DFT results

crystal, symmetry, case, functional, result
sapphire (aluminium oxide), -, "Rh interstitial, q = +1, S = 1, approximate S₆ symmetry", r2SCAN on HSE06 geometries, N↑ − N↓ summed over all Al atoms -0.02 electrons; N↑ − N↓ summed over all O atoms 0.54 electrons; N↑ − N↓ summed over all Rh atoms 1.48 electrons
wurtzite AlN, P63mc, "Li on Al's site next to a vacancy of N, charge -2, spin 1/2, about Cs symmetry", PBEsol on HSE06 geometries, N↑ − N↓ summed over all Al atoms 0.69 electrons; N↑ − N↓ summed over all Li atoms 0.02 electrons; N↑ − N↓ summed over all N atoms 0.28 electrons